First-principles data

zincblende SiC, substitutional antimony impurity at the silicon site, defect charge +1, concentration 1e20 cm⁻³, carrier-phonon scattering not included
functional: r2SCAN + T-matrix and Boltzmann transport
remark: this method missed its lab check on dopants that give free carriers; the defect's scattering is probably a little low; may not be converged in the phonon mesh
relative lowering of the 300 K lattice thermal conductivity: 59 %
defect contribution to the thermal resistivity at 300 K: 2.8 m K/kW